SnSi (F-43m) by DFT (r2SCAN) => bulk modulus B_0 64 GPa